First-principles data

With PET-OMat-S (machine-learned potential), we obtain for TaNbCoSi2 [Imm2] a Hill-averaged shear modulus G_H of 127.2 GPa, a VRH-averaged elastic modulus E of 317.2 GPa, an alloy formation enthalpy from the Immm parent compounds Nb2CoSi2 and Ta2CoSi2 of -1.637 meV/atom, a Poisson's ratio (Voigt–Reuss–Hill average) of 0.247, a polycrystalline longitudinal sound velocity of 6.452 km s⁻¹ and a polycrystalline transverse sound velocity of 3.739 km s⁻¹.
Calculations on B substituting for Ge (site 9 of 12) in SnGe12Si3 [Pm] (1 in 24) with DFT-PBEsol yield an energy of substitution of 0.83 eV.
With r2SCAN+D3(BJ), we obtain for AsPTe3 [C2/m] a bulk modulus B_0 of 35 GPa.
Calculations on a Ti2PtNiAl2(11-20) slab [P-6m2] (8.7 Å film) with DFT (LDA) yield a WF of 4.64 eV.